| Formula | Symmetry | Case | Functional | Remark | Relative defect energy ΔE at a site neighbouring 4 C, 4.7 Å from the fault mid-plane on the anion-face side [eV] | Relative energy of the site coordinated by 4 Si and 6 C atoms, 12.3 Å from the fault centre towards the cation-terminated face [eV] | Relative energy of the site coordinated by 4 C, 12.9 Å from the fault centre towards the cation-terminated face [eV] | E_site (12.9 Å from the fault midplane toward the anion face, neighbors: 4 Si + 6 C) [eV] | Relative defect energy ΔE at a site neighbouring 3 C, 14.9 Å from the fault mid-plane on the anion-face side [eV] |
|---|---|---|---|---|---|---|---|---|---|
| SiC | P63mc | interstitial Li at the quadruple Shockley stacking fault (4,4) on (0001), 4H polytype, Zhdanov numbers counted towards the Si face, charge +1, relative to its lowest site in the bulk on the polar fault's lower-energy side | r²SCAN (VASP) | not checked against measurements; uncertain by about 0.01 eV from the potential step across the fault | 0.066 | 1.639 | 0.252 | 1.386 | 0.185 |